At the r2SCAN level, cristobalite-type PON (I212121, No. 24) (NSP calculation) shows a G of 60 GPa and a Young's modulus E of 133 GPa.